DFT results

hybrid DFT (HSE06) predicts that Ge substituting for As (site 3 of 3) in In4GaAs3Sb2 [R3m] (1 in 12) has a theoretical occupied-unoccupied gap of 0.000 eV.
DFT (r2SCAN) predicts that a Re substitutional on Pb (Re_Pb) in β-PbO2 (1/8 substitution) has a theoretical occupied-unoccupied gap of 0.000 eV.
vdW-DF2 predicts that ordered InAs0.4Sb0.6 [Cm, no. 8] has a theoretical occupied-unoccupied gap of 0.000 eV.
DFT (LDA) predicts that As substituting for O (next to 1 W) in wolframite-type MgWO4 [P2/c] (1 in 16) has a theoretical occupied-unoccupied gap of 0.182 eV.
optB88-vdW gives a neutral Hf vacancy defect (Vac_Hf) in HfSnTe4 [Cmc21, no. 36] (36 atoms per supercell) a theoretical occupied-unoccupied gap of 0.000 eV.
DFT (LDA) gives a Re substitutional on Al (Re_Al) (4-fold site) in θ-Al2O3 (12.5% Re-doped) a theoretical occupied-unoccupied gap of 0.404 eV.
vdW-DF-cx gives a neutral Au interstitial in MnAuO3 [P21/m] (30-atom cell) (remark: not the ground state; doubtful: the moment doesn't fit the electron count, so bands are partly filled on this k-mesh) a theoretical occupied-unoccupied gap of 0.000 eV.
DD-RSH-CAM predicts that a neutral V vacancy in Ca2VO3 [Immm] (36-atom cell) has a theoretical occupied-unoccupied gap of 0.181 eV, a net μ_spin per cell of 1 Bohr magnetons and a largest on-site spin moment of 2.466 Bohr magnetons.
HSE06+D3(BJ) gives a Bi substitutional on Se (Bi_Se) (site 2 of 5) in ZrPt4S5Se5 [Cm, no. 8] (20% Bi-doped) a theoretical occupied-unoccupied gap of 0.000 eV.
hybrid DFT (HSE06) predicts that Zn substituting for Al (site 5 of 6) in Al6P5Sb [P3m1] (5.56% Zn) has a theoretical occupied-unoccupied gap of 0.000 eV.
DFT (LDA) gives Ir substituting for Cu in chalcopyrite CuInS2 [I-42d] (1 in 8) (remark: doubtful: the moment doesn't fit the electron count, so bands are partly filled on this k-mesh) a theoretical occupied-unoccupied gap of 0.000 eV.
PBEsol+D3(BJ) predicts that a Bi substitutional on Sb (Bi_Sb) in ordered InP0.5As0.25Sb0.25 [P-4m2, no. 115] (1/4 substitution) has a theoretical occupied-unoccupied gap of 0.000 eV.
r2SCAN0 gives a Ge substitutional on Ga (Ge_Ga) (site 4 of 7) in ordered Ga0.875Al0.125Se0.625S0.375 [P3m1, no. 156] (1/21 substitution) a theoretical occupied-unoccupied gap of 0.999 eV and a largest on-site spin moment of 0.180 Bohr magnetons.
BEEF-vdW predicts that a B substitutional on C (B_C) (site 1 of 4) in Si8C7Ge [Amm2, no. 38] (1/14 substitution) has a theoretical occupied-unoccupied gap of 0.000 eV.
hybrid DFT (HSE06) gives a neutral Sb vacancy defect (Vac_Sb) (site 5 of 6) in InAl5Sb6 [Pm, no. 6] (24 atoms per supercell) a theoretical occupied-unoccupied gap of 0.000 eV.
DFT-PBEsol predicts that a S substitutional on I (S_I) in Cs2LiCrI6 [P-3m1, no. 164] (1/18 substitution) has a theoretical occupied-unoccupied gap of 0.137 eV.